Computed values

rhombohedral CoCu (R-3m) | rSCAN | DOS near EF (about ±0.2 eV): 0.533 states/eV per atom | ⟨vF⟩: 5.276 10⁵ m/s | spin polarization near the Fermi level: -48.70 % | maximum atom-resolved spin moment: 1.889 Bohr magnetons